DFT results

crystal, space group, theory, volume [Å³/atom]
Pt6SiGe, I-42m, r2SCAN+SOC, 15.0